1T-HfSe2 (space group P-3m1), Nb substituting for Hf, 1 in 9 by PBE+D3(BJ) (remark: doubtful) => M_tot per cell 0.320 μB, largest on-site spin moment 0.136 μB
hexagonal InGaO3 (space group P63/mmc), neutral In vacancy, 30-atom cell by PBE+D3(BJ) => M_tot per cell 3 μB, largest on-site spin moment 0.344 μB
ordered Mg0.75Zn0.25O (space group No. 12), neutral vacancy on the zinc sublattice (VZn), cell size N_atoms = 32 by PBEsol => M_tot per cell 1.963 μB, largest on-site spin moment 0.149 μB
ordered In0.25Sc0.75N (space group No. 25), neutral vacancy on the nitrogen sublattice (VN) (site 3 of 4), cell size N_atoms = 32 by HSE06+D3(BJ)-ATM (remark: doubtful) => M_tot per cell 0.250 μB, largest on-site spin moment 0.011 μB
HCdOCl (space group No. 186), nitrogen substitutional on oxygen (NO), on 1 of 8 sublattice sites by r2SCAN => M_tot per cell 1 μB
SrTiO3 (space group P4/mmm), neutral Ti vacancy, under +1.5% of biaxial strain in the (001) plane, 30-atom cell by PBEsol => M_tot per cell 4 μB, largest on-site spin moment 0.394 μB
ScInSi2O7 (space group No. 5), neutral vacancy on the silicon sublattice (VSi), cell size N_atoms = 33 by r2SCAN => M_tot per cell 4 μB, largest on-site spin moment 1.000 μB
rutile-type MnF2, oxygen substitutional on fluorine (OF), on 1 of 16 sublattice sites by RPBE (remark: doubtful) => M_tot per cell 0.999 μB
ordered Cd0.25Mg0.75F2 (space group No. 12), oxygen substitutional on fluorine (OF) (site 3 of 3), x_O = 12.5% by RPBE+D3 => M_tot per cell 1 μB, largest on-site spin moment 0.520 μB
Ba2CaWO6 (space group I4/m), neutral O vacancy (6-fold site), 30-atom cell by PBE (remark: doubtful) => M_tot per cell 0.310 μB, largest on-site spin moment 0.097 μB
ordered Ge0.125Si0.875 (space group No. 160), neutral hydrogen interstitial (H_i), cell size N_atoms = 32 by LDA (remark: doubtful) => M_tot per cell 0.183 μB, largest on-site spin moment 0.017 μB
Li2TaNbO6 (space group No. 146), neutral fluorine interstitial (F_i), cell size N_atoms = 40 by PBE => M_tot per cell 1 μB, largest on-site spin moment 0.150 μB
YLuO3 (space group No. 155), neutral vacancy on the yttrium sublattice (VY), cell size N_atoms = 30 by PBE => M_tot per cell 2.999 μB, largest on-site spin moment 0.603 μB
MoSe2, iron substitutional on molybdenum (FeMo) in a sheet, x_Fe = 8.33% by PBE => M_tot per cell 2 μB, largest on-site spin moment 1.361 μB
TiSn2S4Se2 (space group No. 8), chlorine substitutional on selenium (ClSe) (next to 1 Sn and 2 Ti), x_Cl = 25% by HSE06 (remark: doubtful) => M_tot per cell 0.000 μB, largest on-site spin moment 0.000 μB
Sr2HfTiO6 (space group I4/m), N substituting for O (6-fold site), 16.7% N by PBE+U => M_tot per cell 1 μB, largest on-site spin moment 0.744 μB
ordered Ge0.5Si0.5O2 (space group No. 20), neutral vacancy on the silicon sublattice (VSi), cell size N_atoms = 24 by r2SCAN => M_tot per cell 4 μB
AlN (space group Fm-3m), Si substituting for Al, 1 in 27 by PBEsol (remark: doubtful) => M_tot per cell 0.481 μB, largest on-site spin moment 0.102 μB
NaO (space group No. 157), phosphorus substitutional on oxygen (PO) (site 1 of 2), on 1 of 18 sublattice sites by LDA => M_tot per cell 1 μB, largest on-site spin moment 0.225 μB
ordered MoS1.5Se0.5 (space group No. 156), phosphorus substitutional on sulfur (PS) (site 1 of 3), x_P = 16.7% by HSE03 (remark: doubtful) => M_tot per cell 0.140 μB, largest on-site spin moment 0.112 μB
Hf3ZrO8 (space group P-4m2), Ta substituting for Zr, 1 in 4 by PBE => M_tot per cell 0.998 μB, largest on-site spin moment 0.651 μB
BP (space group No. 119), neutral vacancy on the boron sublattice (VB), biaxial ε∥ = +1.5% on (001), 32 atoms/cell by PBE (remark: doubtful: the moment doesn't fit the electron count, so bands are partly filled on this k-mesh) => M_tot per cell 1.667 μB, largest on-site spin moment 0.103 μB
galena (PbS) (space group No. 225), neutral sulfur-on-lead antisite defect (SPb), cell size N_atoms = 32 by PBEsol (remark: doubtful) => M_tot per cell 1.921 μB
KNbCl6 (space group No. 4), hafnium substitutional on niobium (HfNb), on 1 of 4 sublattice sites by PBE (remark: doubtful) => M_tot per cell 0.486 μB, largest on-site spin moment 0.081 μB